DFT results

We ran revTPSS on Ti2AgCu (P4mm) (remark: doubtful: it includes the strain energy of another functional's geometry) and found that its E$_{form}$ is -0.08 eV per atom.
We ran DFT-PBEsol on WIrCoAl (P4mm, #99) (with the lattice vectors of TiIrCoAl) and found that its density of states N(E) averaged over approximately E$_F$ ± 0.2 eV is 0.949 states/eV per atom, its spin polarization P close to the Fermi level is -14.40 %, its maximum local spin moment is 1.092 Bohr magnetons, its free-carrier plasma energy averaged over all directions is 4.058 eV, its free-carrier plasma energy in the ab plane is 4.675 eV and its product of resistivity and electron mean free path, averaged over directions is 9.452 10⁻¹⁶ Ω m².
When In$_2$GaSb$_3$ (I-4m2, #119) (+3% (001) biaxial strain, out-of-plane dimension fixed) is calculated with DFT-PBE, the ΔE vs. the undeformed cell is 15.22 meV per atom and the average in-plane stress (tensile positive) is 2.248 GPa.
When CuMn$_2$BiSe$_4$ (Cm, #8) is calculated with PET-OMat-S (machine-learned potential), the Voigt–Reuss–Hill shear modulus is 5.20 GPa, the Young's modulus E in the Hill approximation is 15.03 GPa, the ν$_{VRH}$ is 0.446, the aggregate compressional wave velocity V$_P$ is 3.136 km/s, the polycrystalline transverse sound velocity is 0.980 km/s and the Debye temperature (elastic) is 111.1 K.